First-principles data

Ba2La2Mn4O11 (Cmmm) (pair: Ba La) was studied in a learned potential, in random cells that it relaxed and DFT didn't, where its ordering energy by a learned potential, in cells that it relaxed and DFT didn't equals 47 meV per atom.